Calculated properties

| compound | space group | case | method | remark | result |
|---|---|---|---|---|---|
| interstitial Li in amorphous GeS$_{2}$ | - | q = +1, average of the lowest-energy sites of the cells | r2SCAN | this method missed its lab check; a learned potential made the glass; the guest binds to a flaw of the glass in some cells | shortest interatomic distance from Li 2.49 Å |
| SiC | P6$_{3}$mc, No. 186 | Li interstitial at the C-core 90° basal Shockley partial dislocation, 4H polytype, Burgers vector 1/3⟨1-100⟩, line along ⟨11-20⟩, glide plane (0001), core structure: glide set, with the single-period reconstruction, one defect per 12.3 Å of line | r2SCAN | - | distance between lithium and its closest atom in the bulk, charge +1 1.89 Å; Löwdin charge of Li in the bulk, charge state +1 0.79 e |